Computed values

| formula | symmetry | system | method | electron affinity [eV] |
|---|---|---|---|---|
| BaGeAs2 | I-42d | (110) surface, 7.9 Å film | r2SCAN+D3(BJ)-ATM | 2.86 |